Task: estimate the PBEsol ΔSCF on HSE06 geometries result for the mean line of the regular Si atoms inside the amorphous SiO2 in a stack of Si(111)–SiO₂ interface (remark: one small model of the interface; the frozen core made Si's shifts 12% too large in test molecules; includes this model's interface dipole).
Answer: Si 2p core-level shift with respect to the mean binding energy in the silicon interior 3.58 eV

Q: What does r²SCAN ΔSCF give for the aluminum–indium complex (Al_Si–In_Si) in elemental silicon (charge 0, atom: Si with 3 Si at 2.34 to 2.37 Å and 1 Al at 2.39 Å, 2.4 Å from the defect) (remark: such values missed their lab check; one k-point can split like atoms by about 0.3 eV; the frozen core may make Si's shifts 10 to 20% too large)?
A: The Si 2p core-level binding energy shift from the defect-free crystal is -0.42 eV, the Si 2p BE shift due to initial-state effects, relative to the perfect lattice is -0.37 eV and the screening contribution to the Si 2p binding-energy shift with respect to the pristine crystal is -0.05 eV.

Task: estimate the PBEsol ΔSCF on HSE06 geometries result for a Si atom (bonded to 1 F at 1.60 Å and 3 C at 1.83 to 1.86 Å; bonded to the added F; 0.9 Å into the 4H-SiC from the interface) at a Si dangling bond (backed by three C) with added F (charge 0; 0.2 Å into the 4H-SiC from the interface) in a stack of SiO₂/4H-SiC(112̄0) (remark: atoms' shifts narrowly missed their lab check; one small model of the interface; the frozen core made Si's shifts 12% too large in test molecules).
Answer: ΔEB(Si 2p) relative to the mean EB inside the 4H-SiC without the defect 0.67 eV, initial-state contribution to the Si 2p core-level shift relative to the mean line position inside defect-free 4H-SiC 0.29 eV and Si 2p final-state shift with respect to the mean line in the interior of pristine 4H-SiC 0.38 eV

Task: estimate the r²SCAN ΔSCF on HSE06 geometries result for a Si atom (bonded to 2 N at 1.63 to 1.76 Å and 2 O at 1.67 to 1.68 Å; 1.6 Å from the defect's centre; 2.8 Å into the amorphous Si4O5N2 from the interface) at an N dangling bond (backed by two Si) (charge -1; 3.8 Å into the amorphous Si4O5N2 from the interface) in a stack of Si4O5N2 on Si(001) (remark: atoms' shifts narrowly missed their lab check; one small model of the interface; the frozen core made Si's shifts 12% too large in test molecules).
Answer: ΔEB(Si 2p) relative to the same atom in the defect-free system -1.64 eV

Q: What does PBEsol ΔSCF on HSE06 geometries give for a Si atom (bonded to 2 O at 1.65 Å, 1 Si at 2.30 Å and 1 Ge at 2.39 Å; 0.6 Å into the amorphous SiO2 from the interface) in a stack of SiO₂/Si₀.₇₅Ge₀.₂₅(001) system with the in-plane lattice parameter fixed to that of Si (remark: atoms' shifts narrowly missed their lab check; one small model of the interface; the alloy is an ordered stand-in; the frozen core made Si's shifts 12% too large in test molecules; includes this model's interface dipole)?
A: The Si 2p core-electron binding energy shift (ΔCEBE), with the Si₀.₇₅Ge₀.₂₅ interior average set to zero is 1.62 eV, the silicon 2p binding energy shift excluding final-state effects, measured from the average line inside the Si₀.₇₅Ge₀.₂₅ is 0.89 eV and the core-hole screening contribution to the Si 2p shift with respect to the average line in the interior of the Si₀.₇₅Ge₀.₂₅ is 0.73 eV.

Q: What does r²SCAN ΔSCF on HSE06 geometries give for a Si atom (bonded to 1 O at 1.72 Å and 3 Si at 2.31 to 2.53 Å; 0.4 Å into the Si from the Si/SiO2 interface at the channel's upper face) in a stack of HfO2/nitrided SiO2 on Si(001) (remark: atoms' shifts narrowly missed their lab check; one small model of the interface; the frozen core made Si's shifts 12% too large in test molecules)?
A: The Si 2p core-level shift with respect to the mean binding energy in the silicon interior is 1.17 eV.